Simulation summary

Task: estimate the r²SCAN-D4//ωB97X-D3(BJ) result for gaseous SiH2FCl (name: chlorofluorosilane) (remark: this method's mean absolute error is over its lab check's limit).
Answer: ionisation energy (vertical) 11.53 eV